tetragonal AgRhCa2N (space group No. 123) | PBEsol+DMFT | largest lasting moment of a d shell in the paramagnet: 0.051 μB | largest instantaneous moment of a d shell: 1.153 μB | mass enhancement of the quasiparticles: 1.047
rhombohedral Sc2NiSiO6 (space group No. 148) | PBEsol+DMFT | largest lasting moment of a d shell in the paramagnet: 1.868 μB | largest instantaneous moment of a d shell: 1.907 μB
tetragonal Ru2LaSi2B (space group No. 123) | PBEsol+DMFT | largest lasting moment of a d shell in the paramagnet: 0.034 μB | largest instantaneous moment of a d shell: 1.459 μB | mass enhancement of the quasiparticles: 1.062
Cu2Sb-type manganese aluminum germanide, (110) biaxial strain, ε = -2% | PBEsol+DMFT | largest lasting moment of a d shell in the paramagnet: 1.963 μB | largest instantaneous moment of a d shell: 2.587 μB
tetragonal NbTiHfC3 (space group No. 107) | PBEsol+DMFT | largest lasting moment of a d shell in the paramagnet: 0.048 μB | largest instantaneous moment of a d shell: 1.643 μB | mass enhancement of the quasiparticles: 1.043
LiNi2Ge (space group Immm) | PBEsol+DMFT | largest lasting moment of a d shell in the paramagnet: 0.091 μB | largest instantaneous moment of a d shell: 0.957 μB | mass enhancement of the quasiparticles: 1.340
cubic TaV3N (space group No. 221) | PBEsol+DMFT | largest lasting moment of a d shell in the paramagnet: 0.278 μB | largest instantaneous moment of a d shell: 1.849 μB | mass enhancement of the quasiparticles: 1.298
tetragonal AuNbHf2 (space group No. 123) | PBEsol+DMFT | largest lasting moment of a d shell in the paramagnet: 0.118 μB | largest instantaneous moment of a d shell: 1.743 μB | mass enhancement of the quasiparticles: 1.054
cubic InCo3C (space group No. 221) | PBEsol+DMFT | largest lasting moment of a d shell in the paramagnet: 0.316 μB | largest instantaneous moment of a d shell: 1.446 μB | mass enhancement of the quasiparticles: 1.765
rhombohedral NbLi3S3Te (space group No. 160) | PBEsol+DMFT | largest lasting moment of a d shell in the paramagnet: 0.067 μB | largest instantaneous moment of a d shell: 1.668 μB
VFe3 (space group Pm-3m) | PBEsol+DMFT | largest lasting moment of a d shell in the paramagnet: 0.962 μB | largest instantaneous moment of a d shell: 2.038 μB | mass enhancement of the quasiparticles: 2.369
hexagonal W3Nb3Ge2Si (space group No. 189) | PBEsol+DMFT | largest lasting moment of a d shell in the paramagnet: 0.061 μB | largest instantaneous moment of a d shell: 1.702 μB | mass enhancement of the quasiparticles: 1.035
hexagonal chromium disilicide, at a pressure of 15 GPa | PBEsol+DMFT | largest lasting moment of a d shell in the paramagnet: 0.028 μB | largest instantaneous moment of a d shell: 1.777 μB
V2AsC MAX phase | PBEsol+DMFT | largest lasting moment of a d shell in the paramagnet: 0.127 μB | largest instantaneous moment of a d shell: 1.786 μB | mass enhancement of the quasiparticles: 1.210
rhombohedral InMn2SbO6 (space group No. 146), in the Mg2InSbO6 lattice | PBEsol+DMFT | largest lasting moment of a d shell in the paramagnet: 4.839 μB | largest instantaneous moment of a d shell: 4.855 μB
tetragonal Ta2TiHfGe2 (space group No. 99) | PBEsol+DMFT | largest lasting moment of a d shell in the paramagnet: 0.128 μB | largest instantaneous moment of a d shell: 1.626 μB | mass enhancement of the quasiparticles: 1.076
rhombohedral AlMo3Nb3Ta (space group No. 146) | PBEsol+DMFT | largest lasting moment of a d shell in the paramagnet: 0.105 μB | largest instantaneous moment of a d shell: 1.770 μB | mass enhancement of the quasiparticles: 1.092
orthorhombic NiPtSr (space group No. 74) | PBEsol+DMFT | largest lasting moment of a d shell in the paramagnet: 0.172 μB | largest instantaneous moment of a d shell: 0.969 μB | mass enhancement of the quasiparticles: 1.511
orthorhombic AuPtRuV (space group No. 47) | PBEsol+DMFT | largest lasting moment of a d shell in the paramagnet: 0.730 μB | largest instantaneous moment of a d shell: 1.998 μB | mass enhancement of the quasiparticles: 1.536
hexagonal VHfS2Te2 (space group No. 187) | PBEsol+DMFT | largest lasting moment of a d shell in the paramagnet: 0.754 μB | largest instantaneous moment of a d shell: 1.987 μB | mass enhancement of the quasiparticles: 1.673
Pb2Fe2OS2F2 (space group I4/mmm), -3% biaxial strain in the (001) plane, other dimensions held | PBEsol+DMFT | largest lasting moment of a d shell in the paramagnet: 3.734 μB | largest instantaneous moment of a d shell: 3.774 μB
Ta5Cu (space group Cmmm) | PBEsol+DMFT | largest lasting moment of a d shell in the paramagnet: 0.009 μB | largest instantaneous moment of a d shell: 0.493 μB | mass enhancement of the quasiparticles: 1.001
tetragonal CoTi5 (space group No. 123) | PBEsol+DMFT | largest lasting moment of a d shell in the paramagnet: 0.320 μB | largest instantaneous moment of a d shell: 1.705 μB | mass enhancement of the quasiparticles: 1.302
MgHfPd2 (space group Fm-3m), +3% biaxial strain in the (111) plane | PBEsol+DMFT | largest lasting moment of a d shell in the paramagnet: 0.019 μB | largest instantaneous moment of a d shell: 0.711 μB | mass enhancement of the quasiparticles: 1.007
rhombohedral MoLi2NaF6 (space group No. 148) | PBEsol+DMFT | largest lasting moment of a d shell in the paramagnet: 2.877 μB | largest instantaneous moment of a d shell: 2.969 μB
CuBr3 (space group C2/m) | PBEsol+DMFT | largest lasting moment of a d shell in the paramagnet: 0.025 μB | largest instantaneous moment of a d shell: 0.355 μB | mass enhancement of the quasiparticles: 1.002
fluorite-type cobalt disilicide (space group No. 225) | PBEsol+DMFT | largest lasting moment of a d shell in the paramagnet: 0.056 μB | largest instantaneous moment of a d shell: 1.274 μB | mass enhancement of the quasiparticles: 1.109
Ti2WPt (space group Fm-3m) | PBEsol+DMFT | largest lasting moment of a d shell in the paramagnet: 0.059 μB | largest instantaneous moment of a d shell: 1.576 μB | mass enhancement of the quasiparticles: 1.073
monoclinic GaInCr2O6 (space group No. 6) | PBEsol+DMFT | largest lasting moment of a d shell in the paramagnet: 2.942 μB | largest instantaneous moment of a d shell: 3.071 μB
hexagonal Ru5Ta (space group No. 189) | PBEsol+DMFT | largest lasting moment of a d shell in the paramagnet: 0.130 μB | largest instantaneous moment of a d shell: 1.568 μB | mass enhancement of the quasiparticles: 1.166
monoclinic RuCaO4F (space group No. 12) | PBEsol+DMFT | largest lasting moment of a d shell in the paramagnet: 0.485 μB | largest instantaneous moment of a d shell: 1.711 μB | mass enhancement of the quasiparticles: 1.333
tetragonal Ru2HfSi2 (space group No. 139) | PBEsol+DMFT | largest lasting moment of a d shell in the paramagnet: 0.013 μB | largest instantaneous moment of a d shell: 1.411 μB | mass enhancement of the quasiparticles: 1.064